{"compound": "ordered Cd0.2Hg0.4Zn0.4S", "space_group": "R3m, #160", "system": "constrained to the CdHg2Zn2Se5 lattice", "method": "DFT-HSE06", "theoretical VBM–CBM gap [eV]": 1.01}
{"compound": "C20H12N4S4", "space_group": "C2/c", "method": "r2SCAN+D3(BJ)", "lowest optical-branch frequency at the BZ center (negative for an imaginary mode) [cm^-1]": 25.34}